First-principles data

Ca4MgAg3 [P4/mmm], Li replacing Ag (Li_Ag) (site 2 of 3), site fraction 1/12 by HSE06 -> substitution energy 0.38 eV